Calculated properties

Formula	System	Functional	Remark	Result
Al + In system (two neutral atoms in free space)	for the lowest-energy unrestricted determinant found	scalar-relativistic r2SCAN	-	number of spin-up minus spin-down electrons with the atoms 1.1 Å apart 2; number of spin-up minus spin-down electrons with the atoms 1.2 Å apart 2; number of spin-up minus spin-down electrons with the atoms 1.3 Å apart 2; number of spin-up minus spin-down electrons with the atoms 1.4 Å apart 2; number of spin-up minus spin-down electrons with the atoms 1.5 Å apart 2; number of spin-up minus spin-down electrons with the atoms 1.6 Å apart 2
S + Ge system (two neutral atoms in free space)	for the lowest-energy unrestricted determinant found	scalar-relativistic r2SCAN	-	number of spin-up minus spin-down electrons with the atoms 1.8 Å apart 0.00
K + Xe system (two neutral atoms in free space)	for the lowest-energy unrestricted determinant found	scalar-relativistic r2SCAN	-	number of spin-up minus spin-down electrons with the atoms 3.25 Å apart 1; number of spin-up minus spin-down electrons with the atoms 3.5 Å apart 1; number of spin-up minus spin-down electrons with the atoms 3.75 Å apart 1
C + Ru system (two neutral atoms in free space)	for the lowest-energy unrestricted determinant found	scalar-relativistic Hartree-Fock	unlike r2SCAN's	number of spin-up minus spin-down electrons with the atoms 0.2 Å apart 2; number of spin-up minus spin-down electrons with the atoms 1.1 Å apart 2; number of spin-up minus spin-down electrons with the atoms 1.2 Å apart 2; number of spin-up minus spin-down electrons with the atoms 1.3 Å apart 2; number of spin-up minus spin-down electrons with the atoms 1.4 Å apart 2
Sb + Ir system (two neutral atoms in free space)	for the lowest-energy unrestricted determinant found	scalar-relativistic PBE0	unlike r2SCAN's	number of spin-up minus spin-down electrons with the atoms 0.6 Å apart 2
O + Ar system (two neutral atoms in free space)	for the lowest-energy unrestricted determinant found	scalar-relativistic LDA	unlike r2SCAN's	number of spin-up minus spin-down electrons with the atoms 0.15 Å apart 0.00; number of spin-up minus spin-down electrons with the atoms 0.2 Å apart 0.00; number of spin-up minus spin-down electrons with the atoms 0.25 Å apart 0.00; number of spin-up minus spin-down electrons with the atoms 0.3 Å apart 0.00; number of spin-up minus spin-down electrons with the atoms 0.35 Å apart 0.00
Se + Zr system (two neutral atoms in free space)	for the lowest-energy unrestricted determinant found	scalar-relativistic r2SCAN	-	number of spin-up minus spin-down electrons with the atoms 0.7 Å apart 0.00; number of spin-up minus spin-down electrons with the atoms 0.8 Å apart 0.00; number of spin-up minus spin-down electrons with the atoms 0.9 Å apart 0.00; number of spin-up minus spin-down electrons with the atoms 1 Å apart 0.00; number of spin-up minus spin-down electrons with the atoms 1.1 Å apart 2; number of spin-up minus spin-down electrons with the atoms 1.2 Å apart 4
an isolated pair of neutral B and Cs atoms	lowest electronic state found, spin-unrestricted	scalar-relativistic PBE0	the basis may hold a barely bound electron too tightly; unlike r2SCAN's	number of spin-up minus spin-down electrons with the atoms 0.15 Å apart 2
B + Pb system (two neutral atoms in free space)	for the lowest-energy unrestricted determinant found	scalar-relativistic r2SCAN	-	number of spin-up minus spin-down electrons with the atoms 1.1 Å apart 1; number of spin-up minus spin-down electrons with the atoms 1.2 Å apart 1; number of spin-up minus spin-down electrons with the atoms 1.3 Å apart 1; number of spin-up minus spin-down electrons with the atoms 1.4 Å apart 1; number of spin-up minus spin-down electrons with the atoms 1.5 Å apart 1; number of spin-up minus spin-down electrons with the atoms 1.6 Å apart 1
Ga + Re system (two neutral atoms in free space)	for the lowest-energy unrestricted determinant found	scalar-relativistic r2SCAN	-	number of spin-up minus spin-down electrons with the atoms 1.4 Å apart 4; number of spin-up minus spin-down electrons with the atoms 1.5 Å apart 4; number of spin-up minus spin-down electrons with the atoms 1.6 Å apart 4; number of spin-up minus spin-down electrons with the atoms 1.8 Å apart 4; number of spin-up minus spin-down electrons with the atoms 2 Å apart 4
F + Y system (two neutral atoms in free space)	for the lowest-energy unrestricted determinant found	scalar-relativistic ωB97M-V	unlike r2SCAN's	number of spin-up minus spin-down electrons with the atoms 0.7 Å apart 2; number of spin-up minus spin-down electrons with the atoms 1 Å apart 0.00
Mg + S system (two neutral atoms in free space)	for the lowest-energy unrestricted determinant found	scalar-relativistic r2SCAN	spin-contaminated, so the true ground state's may differ	number of spin-up minus spin-down electrons with the atoms 0.125 Å apart 0.00; number of spin-up minus spin-down electrons with the atoms 0.15 Å apart 0.00; number of spin-up minus spin-down electrons with the atoms 0.3 Å apart 0.00